Computed values

We ran HSE06 on an As-vacancy complex (V(Ge)–As(Ge)) in diamond-cubic Ge [No. 227] (at the measured lattice, charge 0, spin 1/2, about Cs symmetry, nucleus: Ge with 4 Ge at 2.44 to 2.48 Å, 2.48 Å from the atom with the most spin, mean of 2 alike) (remark: probably depends on the cell's size; sensitive to the k-mesh; rough, as it's sensitive to the k-mesh; the isotropic part lacks core polarization) and found that its ⁷³Ge Fermi contact hyperfine interaction is -6.43 MHz and its ⁷³Ge anisotropic hf coupling A_aniso (A∥ = A_iso + 2A_aniso) is -2.45 MHz.